Simulation summary

- Mg5MnPt6 (Immm, #71): r2SCAN meta-GGA magnetic moment 0.00 μB/atom
- Ba5Sr2Zn (Pbam): r2SCAN meta-GGA magnetisation 0.023 T, spin polarisation at Fermi level 25 %
- NiTi2Te4 (C2/m): r2SCAN meta-GGA elastic constant (C46) 8.4 GPa
- In2IrSc (Cmcm, #63): r2SCAN meta-GGA volume 20.5 Å³/atom